DFT results

Cs2LiYBr6 (Fm-3m) | r²SCAN+rVV10 | pressure dependence of the mean index of refraction d⟨n⟩/dP 27.78 10⁻³ per GPa | maximum stress-optic constant C 2.48 per TPa | maximum acousto-optic figure of merit M_2 for longitudinal waves 15.1 10⁻¹⁵ s³/kg | maximum n⁷p²/(ρv) for Brillouin scattering 211.8 10⁻⁹ m² s/kg